crystal  system  theory  remark  C-H bond length (min) [Å]  longest C-H bond distance [Å]  bonded C–Al distance [Å]  C(adsorbate)-Si(surface) bond distance [Å]  perpendicular height above the outermost heavy atom of the adsorbate-free substrate [Å]
clean (0001) surface of β-Si3N4  C atom (bonded to 3 H and Al, and to Si of the surface; one of 2 alike) of intact adsorbed AlMe3, at a coverage of 0.67/nm²  r2SCAN+rVV10  the surface is metastable, as it has a lower form; at best metastable, as a reacted form is lower  1.09  1.12  2.14  1.95  1.4